Simulation summary

Within PBEsol+DMFT, a phosphorus substitutional on oxygen (P_O) in Rh2CuO4 (Fd-3m) (1 in 16) is found to have a largest lasting moment of a d shell in the paramagnet of 0.198 μB and a largest instantaneous moment of a d shell of 1.261 μB.
Within SevenNet-l3i5 (machine-learned potential), the (101) surface of Fe2Al (I4/mmm) (13.6 Å film) is found to have a surface energy of 2.2 J/m².
Within GGA-PBEsol, a silicon substitutional on germanium (Si_Ge) in Ni2BaGe (P6_3/mmc) (1 in 8) is found to have a substitution energy of -0.3 eV.
Within HSE06, a neutral missing phosphorus atom (V_P) (next to 1 Ga and 3 In) in GaIn3P3Sb (Amm2) (32-atom cell) is found to have a theoretical widest gap near the Fermi level of 0.269 eV and a theoretical gap between filled and empty levels of 0.000 eV.